Formula; Case; Method; Remark; Result
clean Cu(111) surface; reaction MoO2Br2 → MoO2Br* + Br*, 0.88 nm² cell; RPBE//r²SCAN+rVV10; "r2SCAN+rVV10 missed its lab check on barriers; a structure isn't fully relaxed; an unconfirmed saddle"; transition-state energy (relative to the separated reactants) 0.49 eV
pair of neutral Si and Ag atoms in vacuum; lowest electronic state found, relative to the separate atoms; scalar-relativistic r²SCAN; not checked against measurements; "interaction energy (1.1 Å apart) 62.40 eV; interaction energy (1.2 Å apart) 38.81 eV; interaction energy (1.3 Å apart) 24.27 eV; interaction energy (1.4 Å apart) 15.07 eV; interaction energy (1.5 Å apart) 9.115 eV; interaction energy (1.6 Å apart) 5.071 eV"
SiH2CH3* → SiHCH3* + H* step on the Ni-terminated δ-Ni2Si(100) slab (axes b < a < c); -; harmonic transition-state theory on optB88-vdW//rev-vdW-DF2; the same calculation in rev-vdW-DF2 missed its lab check on barriers; "log10 of the forward rate constant in s⁻¹ (200 °C) 9.5; log10 of the forward rate constant in s⁻¹ (300 °C) 10.3; log10 of the forward rate constant in s⁻¹ (400 °C) 10.7; log10 of the backward rate constant in s⁻¹ (300 °C, per site at unit coverages) 13.1"
clean W(110) surface; "reaction BuCHCH2 → C6H11* + H* (by C-H scission; BuCHCH2 = 1-hexene), 1.13 nm² cell"; RPBE//r²SCAN+rVV10; not checked against measurements; reaction energy (from the separated reactants to the adsorbed products) -0.77 eV
clean TiN(100); "reaction RuO4 → RuO4* (between the inhibitors) at a full inhibitor layer of benzotriazole (bound by benzotriazole → C6H4N3* + ½ H2; 5.0 per nm²), 1.78 nm² cell"; r²SCAN+rVV10; not checked against measurements; reaction energy (from the separated reactants to the adsorbed products) -3.51 eV
decomposition of surface-bound CH2C(O)O to surface-bound CHC(O)O and hydrogen adatom on Mo(321); -; harmonic transition-state theory on optB88-vdW//rev-vdW-DF2; the same calculation in rev-vdW-DF2 missed its lab check on barriers; "log10 of the forward rate constant in s⁻¹ (200 °C) 7.9; log10 of the forward rate constant in s⁻¹ (300 °C) 8.8; log10 of the forward rate constant in s⁻¹ (400 °C) 9.5; log10 of the backward rate constant in s⁻¹ (300 °C, per site at unit coverages) 4.0"
amorphous In-Ga-Zn oxide (In:Ga:Zn = 3:1:2); "O vacancy (charge +1; the missing O was bonded to 1 In, 1 Ga and 2 Zn; nearest metals Zn at 2.1 Å, Zn at 2.1 Å, In at 2.5 Å, Ga at 2.9 Å and Ga at 3.2 Å)"; hybrid DFT (HSE06); "not checked against measurements; a learned potential made the glass; it may ionize in a larger cell"; energy relative to the mean of the two neighbouring charge states (positive if this form is never stable) 0.18 eV
a free-standing (010) film of 5 cation layers cut from polar orthorhombic (Pca21) HfO2; polar axis c, bare; r²SCAN+rVV10; "the same calculation in HSE06 missed its lab check; it may have no barrier to the lower form; only metastable; the k-mesh can miss a band edge"; "ionisation energy (from the bulk band edge, face with the higher vacuum level) 7.84 eV; ionisation energy (from the bulk band edge, face with the lower vacuum level) 7.77 eV"
the aqueous cleavage of the Si-Ge bond of SiH(GeH3)(OH)-GeH3 (a cluster model of SiGe) by water; 3 further explicit waters, in pure water, direct path with no adduct; ωB97M-V/SMD//B3LYP-D4; this method missed its lab check; "Gibbs energy of the reactant complex relative to the separated reactants (25 °C) 12.0 kJ/mol; Gibbs energy of the first transition state relative to the separated reactants (Si-O forms, Si-Ge breaks and H transfer, 25 °C) 83.0 kJ/mol; Gibbs energy of the intermediate relative to the separated reactants (with the bond broken and a new group on the center, 25 °C) 65.0 kJ/mol; Gibbs energy of the product complex relative to the separated reactants (25 °C) -70.8 kJ/mol"
the reaction MoF5* + Si* → MoF4* + SiF* on Si-terminated Mo3Si(110); -; rev-vdW-DF2; "this method missed its lab check; the path may rise further; only an estimate, as no saddle converged"; activation barrier from the separately adsorbed reactants 0.84 eV
gas-phase reaction SnI → Sn + I; -; ωB97M(2)//PBE0-D3(BJ); spin-orbit coupling is treated only roughly; bond dissociation enthalpy at 298 K 251.2 kJ/mol
single Rh atom inserted into an amorphous SiN:H network with 20 at.% H; charge -1, mean over cells' lowest sites; DFT (r2SCAN); the glass is a bond-switching model; "Bader charge of Rh -0.71 e; net spin moment 0 μB"
decomposition of surface-bound CCO to surface-bound C2 and oxygen adatom on Rh(111); -; rev-vdW-DF2; not checked against measurements; reaction energy (each species adsorbed separately) 0.94 eV
an adatom of Ag on free-standing monolayer 2H-MoS2; -; r²SCAN+rVV10; such values missed their lab check; "transition level above valence band (+1/0) 1.03 eV; transition level below conduction band (+1/0) 0.74 eV; transition level relative to the vacuum level (+1/0) -5.13 eV; transition level above valence band (0/-1) 2.15 eV; transition level below conduction band (0/-1) -0.39 eV; transition level relative to the vacuum level (0/-1) -4.01 eV"
3-layer stack of GaS in AbbA BccB CbbC stacking; sites lettered from the bottom, anions in capitals; rev-vdW-DF2 with spin-orbit coupling; not checked against measurements; "mean electrostatic potential at layer 2's atoms minus layer 1's (from the bottom) -9.3 mV; mean electrostatic potential at layer 3's atoms minus layer 2's (from the bottom) -6.8 mV"
gaseous ZnCl(OCH2CF3); name: chloro(2,2,2-trifluoroethoxo)zinc; ωB97M-V//ωB97X-D3(BJ); -; "Zn 4s share of the extra electron's orbital in the relaxed anion 59 %; Cl 3p share of the extra electron's orbital in the relaxed anion 11 %; O 2p share of the extra electron's orbital in the relaxed anion 6 %; share of the extra electron's orbital in the relaxed anion that lies outside the free atoms' occupied shells 19 %; root-mean-square radius of the extra electron's orbital in the relaxed anion 2.0 Å"
fluorinated α-Al2O3(0001), with 15.3 bridging F per nm²; etch step *AlF3 + HCl(g) → *AlF3-Cl + H (on 1 O) (HCl splitting its H-Cl bond), 1.37 nm² cell; HSE06-D3(BJ)//r²SCAN+rVV10; "not checked against measurements; a lower path may exist; a surface atom is also pulled from its site"; "activation barrier (from the adsorbed state) 4.59 eV; transition-state energy (relative to the separated reactants) 4.41 eV; overall barrier (largest rise from any state to a later one) 4.59 eV"
a-Si3N4 with an areal density of 4.3 per nm² for NH2 and 4.3 per nm² for NH; "reaction [C5HF6O2]* + MoCl5 → Cl* + [C5HF6O2]MoCl4 at a full inhibitor layer of hexafluoroacetylacetone (enol) (bound by Hhfac + NH2* → C5HO2F6* + NH3; 1.7 per nm²), less one molecule per cell,, 1.16 nm² cell, gas at 10 Pa"; transition-state theory on optB88-vdW//r²SCAN+rVV10; "not checked against measurements; a higher saddle may lie on the way; its edge-sharing tetrahedra may be unusually reactive; one patch of a glass that a learned potential made; other bonds change too; the slab has a lower form; with estimated vibrations"; "log10 of the net rate per site in s⁻¹, ignoring competing reactions (250 °C) -8.2; log10 of the net rate per site in s⁻¹, ignoring competing reactions (400 °C) -6.6; log10 of the net rate per site in s⁻¹, ignoring competing reactions (550 °C) -5.5"
(SH + H)/Ge(100)-(2×1) (one pair per dimer, all SH on one side of the row); "C atom (in C3H9Si; bonded to 3 H and Si; one of 3 alike) of the adsorbed product of the step S-H* + SiMe3(NMe2) → S-SiMe3* + HNMe2, coverage 0.78 per nm²"; r²SCAN on r²SCAN+rVV10 geometries; the product may have lower forms; "Bader charge of C (ground state) -0.70 e; Bader charge of C (with the core hole, counting its charge) -1.41 e; adsorbate's gain of Bader electrons with the core hole (which overstates the charge transfer) 0.14; range of the initial-state C 1s shifts over the like atoms (highest less lowest) 0.09 eV"
an adlayer of atomic P on Al/Rh-terminated RhAl(110); 1.01 nm² cell; rev-vdW-DF2; not checked against measurements; "mean formation energy per adsorbate (1.0 per nm², against PH3(g) and H2(g)) -0.88 eV; mean formation energy per adsorbate (4.0 per nm², against PH3(g) and H2(g)) -0.96 eV; mean formation energy per adsorbate (5.9 per nm², against PH3(g) and H2(g)) -0.87 eV; mean formation energy per adsorbate (7.9 per nm², against PH3(g) and H2(g)) -0.86 eV; mean formation energy per adsorbate (9.9 per nm², against PH3(g) and H2(g)) -0.77 eV; mean formation energy per adsorbate (11.9 per nm², against PH3(g) and H2(g)) -0.73 eV"
clean Ru(0001) surface; "bis(ethylcyclopentadienyl)ruthenium adsorbed on a full inhibitor layer of butylphosphonic acid (bound by BuPO3H2 → PC4H10O3* + ½ H2; 5.7 per nm²), less one molecule per cell,, 1.57 nm² cell"; transition-state theory on r²SCAN+rVV10; "not checked against measurements; the reference layer relaxed to a lower form; with estimated vibrations"; "Arrhenius activation energy of molecular desorption (250 °C) 0.59 eV; log10 of the prefactor of molecular desorption in s⁻¹ (250 °C) 18.2; log10 of the rate constant of molecular desorption in s⁻¹ (150 °C) 11.1; log10 of the rate constant of molecular desorption in s⁻¹ (250 °C) 12.5"
the gas-phase reaction Ru(acac)2(CO) + SiH3OH → RuH(OSiH3)(acac)2(CO); "second reactant: a molecular model of a lone silanol, in its smallest model; surface modeled: silica; acac: acetylacetonate"; r²SCAN-D4//ωB97X-D3(BJ); "not checked against measurements; the product's new H bridges the metal and a ligand's carbon; a species has a lower, rearranged form"; reaction enthalpy at 298 K 52.6 kJ/mol
non-crystalline Al3O3N; reaction Al-N + H2O → Al-OH + H-N of one molecule with one Al-N bond, at one 1.87 Å bond picked for a low transition state, with the attacked Al bonded to 2 O and 2 N, and the leaving N to 4 Al at angles of 82°, 110° and 156° to the bond, at the transition state; r²SCAN+rVV10; a learned potential made the glass; "Bader charge of the attacked Al 2.48 e; Bader charge of the leaving N -2.29 e; Bader charge of the molecule's O -1.39 e; Bader charge of the transferred H 0.57 e"
gas-phase dissociative ionization e⁻ + WEtF5 → WF5 + C2H5⁺ + 2 e⁻; -; ωB97M-V//ωB97X-D3(BJ); not checked against measurements; thermochemical threshold energy at 0 K 9.84 eV